r²SCAN+rVV10 gives the reaction N2H4 → NH2* + NH2* (dissociative adsorption) on clean titanium (0001) surface (1.19 nm² cell) (remark: not checked against measurements; r2SCAN+rVV10's magnetism here may be an artefact) an adsorption energy prior to reaction, negative for binding of -1.40 eV and a reaction energy relative to the separated reactants of -5.46 eV.
BEEF-vdW on rev-vdW-DF2 geometries predicts that an ordered monolayer of the amine C18H39N (R-NH2 → RNH2*, R = octadecyl) on pristine (110) facet of Cu (4.46 molecules per nm², 2 per cell) (remark: not checked against measurements) has a work function of the surface without the monolayer of 4.65 eV.
r²SCAN+rVV10 gives the band of the Mo-N stretch of N bonded to two C and Mo (3 modes per cell) at the reacting site after the step O-H* + Mo(NMe2)4 → O-Mo(NMe2)3* + HNMe2 on low-cristobalite SiO2(101) (single-silanol coverage: 4.9 nm⁻²) (1.6 nm² cell) (remark: the product may have lower forms; less sure, as it couples to atoms that were held) a relative weight of the specified vibration in the band of 40 %.
DFT (r2SCAN) gives a Ga atom (bonded to 5 O; 3.89 Å from the defect) at an O vacancy holding two H (charge 0; as two H on metals; the missing O was bonded to 1 In, 1 Ga and 2 Zn; nearest metals Zn at 1.9 Å, Zn at 2.0 Å, In at 2.2 Å, Ga at 2.3 Å and Ga at 3.6 Å) in amorphous multicomponent oxide with In, Ga and Zn cations in a mole ratio of 1:4:1 (remark: such values missed their lab check; a learned potential made the glass; includes a lasting rearrangement of the glass) a ⁷¹Ga C_Q of -15.6 MHz and an asymmetry ηQ of the quadrupole coupling tensor of 0.43.
harmonic transition-state theory on r²SCAN+rVV10//rev-vdW-DF2 predicts that H elimination from adsorbed cyclo[C(CH3)(NCH3)N(CH3)SiH2] to cyclo[C(CH3)(NCH3)N(CH3)SiH]* and H* on the NiSi(010) surface terminated by both Ni and Si (axes b < a < c) (remark: the same calculation in rev-vdW-DF2 missed its lab check on barriers; a bond is so stretched that an adsorbate may be little more than its pieces; no saddle, as the path falls straight to the products) has a log10 of the forward rate constant in s⁻¹ at 200 °C of 13.0, a log10 of the forward rate constant in s⁻¹ at 300 °C of 13.1 and a log10 of the forward rate constant in s⁻¹ at 400 °C of 13.1.
r²SCAN+rVV10//rev-vdW-DF2 gives the reaction Hf(CH3O)(MeCp)2N* → Hf(CH3O)(MeCp)2* + N* on Hf/N-terminated HfN(100) (remark: the same calculation in rev-vdW-DF2 missed its lab check) an activation energy (Ea) relative to the adsorbed reactant state of 2.79 eV.
ωB97M-V//ωB97X-D3(BJ) predicts that the gas-phase dissociative ionization e⁻ + AsMe2(NiPr2) → AsMe2⁺ + NiPr2 + 2 e⁻ (remark: not checked against measurements) has a thermodynamic threshold (T = 0 K) of 10.13 eV.
DD-PBE0 on HSE06 geometries predicts that a cadmium-for-aluminum substitution (CdAl) in wurtzite aluminum nitride (space group P63mc) (charge +1, spin 1, about C1 symmetry, nucleus: Cd with 4 N at 2.08 to 2.23 Å, part of the defect, 2.2 Å from the atom with the most spin) has a ∫(ρ↑ − ρ↓) dV over the atom's Voronoi cell of 0.102 electrons.
r²SCAN with semicore states gives an O atom (bonded to 4 Ga at 1.83 to 2.34 Å) in amorphous Ga-Zn oxide (Ga:Zn = 5:1) (defect-free, quenched sample 8) (remark: such values missed their lab check; a learned potential made the glass) a ¹⁷O quadrupole coupling C_Q (eQV_zz/h) of -3.72 MHz.
rev-vdW-DF2 gives Ta(CH3)3Cl2* → Ta(CH2)(CH3)2Cl2* + H* on I-precovered, Si-terminated TaSi2(10-12) (6.5 I/nm²) (1.53 nm² cell) (remark: the surface itself rearranges; the layer rearranges into a higher form than its reference, and a lower one may exist; the search may have missed a lower arrangement of the layer) a breaking C-H bond distance at the TS of 1.66 Å, an abs(ν_imag) at the TS, rigid slab of 808 cm-1, a Bader charge on the adsorbate in the transition state (net) of -0.69 e and a zero-point energy contribution to the forward activation barrier of -0.14 eV.
r²SCAN+rVV10 gives a Si atom (in H2Si2; bonded to H and Si, and to 4 Ta of the surface; one of 2 alike) of reacted Si2H6 (split into H2Si2 (on Ta) and 4 × H (on Ta)) on bare Ta(110) (coverage 0.81 per nm²) (remark: other products may be lower) a d_Si-H of 1.49 Å, a bonded Si–Si distance of 2.58 Å, a shortest Si–Ta_surf bond distance of 2.53 Å, a maximum Si–Ta bond distance to the substrate of 3.08 Å and a height h above the top non-H atom of the adsorbate-free slab of 1.9 Å.
r²SCAN+rVV10 predicts that the reaction Si-Si + NH3 → Si-NH2 + H-Si of one molecule with one Si-Si bond in Si52N56H16 supercell representing Si-rich amorphous SiN:H with 13 at% H (at one 2.43 Å bond picked for a low transition state, with the attacked Si bonded to 3 N and 1 Si, and the leaving Si to 1 H, 2 N and 1 Si at angles of 106°, 110° and 117° to the bond) (remark: not checked against measurements; the glass is a bond-switching model) has a relative energy ΔE of the reactant complex (free gas + empty glass = 0) of -0.39 eV.